Calculated properties

The recoil ejection of Cl from the surface of pristine Mo(110) after an uptake of 1.2 Cl atoms nm⁻² (kick along the outward normal to the Cl atom, which has 3 Cl-Mo bonds to the surface and is outermost, 0.84 nm² cell at 0 K, one trajectory after a recoil of 4.639 eV) was studied in r²SCAN molecular dynamics, where its instantaneous restoring force experienced by Cl at time 10.36 fs equals 1.94 eV/Å, its instantaneous restoring force experienced by Cl at time 22.64 fs equals 1.93 eV/Å, its instantaneous restoring force experienced by Cl at time 37.2 fs equals 1.53 eV/Å, its instantaneous restoring force experienced by Cl at time 51.69 fs equals 1.10 eV/Å, its instantaneous restoring force experienced by Cl at time 72.54 fs equals 0.64 eV/Å and its instantaneous restoring force experienced by Cl at time 97.24 fs equals 0.37 eV/Å.